Calculated properties

At the transition-state theory on r2SCAN+rVV10 (no better than guessing on published processes) level, the initial uptake of HfCl4 with no inhibitor on clean Cu(100) vs. amorphous SiO₂ with 4.1 OH/nm² (precursor at 10 Pa) (remark: this method missed its lab check on sticking probabilities; first steps on ideal surfaces, not a film's selectivity; one patch of a glass that a learned potential made; the limits are for a further step that takes 1 s or no time; the slab has a lower form; this approach missed its lab check on selectivity; uptake on Cu(100) may be too high) shows a lower bound on the uptake rate on Cu(100) relative to that on SiO₂ at 250 °C, as log10 of -3.1, a lower bound on the uptake rate on Cu(100) relative to that on SiO₂ at 350 °C, as log10 of -5.1, a log10(uptake rate on Cu(100) / uptake rate on SiO₂) at 250 °C, upper limit of 0.0 and a log10(uptake rate on Cu(100) / uptake rate on SiO₂) at 350 °C, upper limit of 0.0.